We ran r2SCAN on an As_Hf center in monoclinic hafnium(IV) oxide (P21/c, no. 14) (charge -1, atom: O with 3 Hf at 2.08 to 2.13 Å and 1 As at 2.60 Å, 2.6 Å from the defect) and found that its QTAIM atomic charge of O in the ground state is -1.30 e and its Bader charge difference Δq of O (defective minus pristine crystal) is 0.05 e.